DFT results

CdSb<sub>2</sub> in I4<sub>1</sub>22 by r²SCAN+rVV10 → magnetic moment per atom 0.00 μB/atom
Li<sub>8</sub>Sn in I4/mmm by r²SCAN → magnetic moment per atom 0.00 μB/atom
Li<sub>3</sub>Rh<sub>3</sub>Bi<sub>4</sub> in Fm-3m by r²SCAN → magnetic moment per atom 0.00 μB/atom
ScMoOs<sub>2</sub>B<sub>2</sub> in P-62m by r²SCAN → magnetic moment per atom 0.00 μB/atom
Fe5Rh3 in Im-3m by r²SCAN → magnetic moment per atom 2.31 μB/atom
TaTeSe in P6<sub>3</sub>mc by optB86b-vdW → magnetic moment per atom 0.00 μB/atom
Na<sub>6</sub>AgCl<sub>8</sub> in Fm-3m by r²SCAN → magnetic moment per atom 0.07 μB/atom
Sr<sub>2</sub>MnPtO<sub>6</sub> in Fm-3m by r²SCAN → magnetic moment per atom 0.36 μB/atom
AlOF in Pnma by r²SCAN → magnetic moment per atom 0.00 μB/atom
Li3Cr2O5 in P1 by r²SCAN+U (remark: the magnetic order is undecided) → magnetic moment per atom 0.00 μB/atom
SnFeO2F2 in I41md, tetragonal by r²SCAN+U → magnetic moment per atom 0.00 μB/atom
CaSiS3 in P212121 by r²SCAN+rVV10 → magnetic moment per atom 0.00 μB/atom
AlRhS<sub>3</sub> in R3c by r²SCAN → magnetic moment per atom 0.00 μB/atom
Na<sub>2</sub>FeH<sub>5</sub> in Cm by r²SCAN → magnetic moment per atom 0.00 μB/atom
TaRu<sub>3</sub>C in Pm-3m by GGA-PBE → magnetic moment per atom 0.00 μB/atom
ZnBe<sub>2</sub>O<sub>3</sub> in Imm2 by r²SCANh → magnetic moment per atom 0.00 μB/atom
LiYbAs in P4/nmm by r²SCAN → magnetic moment per atom 0.00 μB/atom
CaYAs in Pnma by GGA-PBE → magnetic moment per atom 0.64 μB/atom
VNi<sub>6</sub>Ga in P4/mmm by r²SCAN → magnetic moment per atom 0.00 μB/atom
Ga<sub>2</sub>SbAs in I-42d by r²SCAN+rVV10 → magnetic moment per atom 0.00 μB/atom
CaFeSbI<sub>7</sub> in P-1 by r²SCAN+rVV10 → magnetic moment per atom 0.40 μB/atom
Rb<sub>2</sub>NaGdCl<sub>6</sub> in P2<sub>1</sub>/c by r²SCAN+rVV10 (remark: the magnetic order is undecided) → magnetic moment per atom 0.70 μB/atom
MgIn<sub>2</sub>Te<sub>4</sub> in I-4 by HSEsol → magnetic moment per atom 0.00 μB/atom
NaMn<sub>5</sub>O<sub>8</sub> in Cm by r²SCAN → magnetic moment per atom 0.29 μB/atom
RbMnO<sub>4</sub> in I4<sub>1</sub>/a by r²SCAN → magnetic moment per atom 0.00 μB/atom
Zr<sub>2</sub>BrCl in P3m1 by rev-vdW-DF2 → magnetic moment per atom 0.00 μB/atom
Ba<sub>3</sub>Mn<sub>2</sub>Hg<sub>2</sub>As<sub>2</sub> in I4/mmm by r²SCAN → magnetic moment per atom 0.00 μB/atom
Rb<sub>2</sub>BaCrI<sub>6</sub> in P-1 by r²SCAN+rVV10 (remark: the magnetic order is undecided) → magnetic moment per atom 0.00 μB/atom
Cs<sub>2</sub>BrCl in P4/mmm by r²SCAN+rVV10 → magnetic moment per atom 0.00 μB/atom
Fe<sub>2</sub>WTe<sub>4</sub> in I-42m by r²SCAN → magnetic moment per atom 0.00 μB/atom
CrTi<sub>2</sub>O<sub>6</sub> in P4<sub>2</sub>/mnm by r²SCAN+U+rVV10 → magnetic moment per atom 0.22 μB/atom
SrCaFe<sub>2</sub>O<sub>6</sub> in R32 by r²SCAN → magnetic moment per atom 0.78 μB/atom